{"compound": "aminated m-HfO2(001) (3.8 μ-NH2 nm⁻², 3.8 μ-OH nm⁻²)", "system": "F atom (bonded to N of the surface) of reacted F2 (split into F (on N) and F (on Hf)), adsorbed at an areal density of 0.95/nm²", "method": "r2SCAN ΔSCF on r2SCAN+rVV10 geometries", "remark": "not checked against measurements; the surface is metastable, as it has a lower form; other products may be lower", "initial-state part of the F 1s XPS chemical shift relative to fluorine bonded to one neighboring fluorine in F2 vapor [eV]": -2.23}